When substitutional I on the S site (site 2 of 5) in Hf₄ZrS₅Se₅ (space group P3m1, trigonal) (sublattice concentration 1/15) is calculated with r²SCAN+D3(BJ), the unit-cell parameter a is 3.704 Å, the length of lattice vector c is 30.57 Å, the ⟨dNN⟩ (dopant site, 3-fold coordination) is 3.003 Å and the relative change in mean atomic volume is 1.606 %.
When a neutral H monovacancy in dittmarite-type KH₂CoPO₅ (supercell of 40 atoms) is calculated with DFT-PBEsol, the calculated highest occupied to lowest unoccupied eigenvalue gap is 0.000 eV.
We ran r²SCAN+rVV10 on W₄Mn₃Cr₅Ge₂Si₂ (space group Fmm2, orthorhombic) and found that its E_f is 0.05 eV/atom.
We ran DFT-PBEsol on neutral N in an interstitial position in Be₁₂Au (space group I4/mmm, tetragonal) (supercell size: 52 atoms, chemical potential limit: Au-rich) and found that its formation energy E_f is 0.37 eV.
When the Sc₃O (101̄0) surface (space group R3̄c, rhombohedral) (8.1 Å thick layer) is calculated with DFT (LDA), the electronic density of states near the Fermi level (within about 0.2 eV) is 1.276 states/eV per atom.
When In₇SnAs₅Sb (space group P1, triclinic) (closely spaced impurity pair) is calculated with DFT-r2SCAN (remark: doubtful), the pair interaction energy E_int (negative values indicate attraction) is -0.186 eV.
When Au5SiSb (space group P4/mmm) is calculated with r²SCAN+SOC, the electronic density of states near the Fermi level (within about 0.4 eV) is 0.275 states/eV per atom.
When substitutional Sr on the Y site in YNi₂Zn₃ (space group P6/mmm, hexagonal) (sublattice concentration 1/6) is calculated with DFT-PBEsol, the ΔE_sub is 1.25 eV.